DFT results

FePtPdNi in Pmm2, (001)-plane biaxial strain: +1.2% by PBE → volume 13.8 Å³/atom
CuSnO$_2$ in P4/nmm by rev-vdW-DF2 → volume 14.7 Å³/atom